{"compound": "S-decorated O vacancy near the interface of amorphous SiO2 on amorphous InGaZnO4", "system": "at a depth of 0.8 Å in amorphous InGaZnO4 from interface 1", "method": "DFT-r2SCAN", "remark": "one site in one model; the glass itself may hold the carrier; the same calculation in HSE06 missed its lab check", "thermodynamic transition level ε(+2/0) relative to the valence band maximum of amorphous InGaZnO4 [eV]": 0.83}